First-principles data

## water-solvated [Ce(C4H4O6)(OH)(H2O)5] complex, distorted pentagonal bipyramidal, doublet, ligand bound by 1 carboxyl O, protonated at alcohol O ×2; ligand, in any protonation state: L-tartrate
ωB97M-V/SMD//B3LYP-D4 with no outer waters results
Ce–ligand Wiberg bond order (carboxyl O donor): 0.40
Wiberg index for the cerium–hydroxide bond: 0.94
lowest Wiberg index between cerium and an aqua ligand: 0.26
largest Wiberg index between cerium and any aqua ligand: 0.31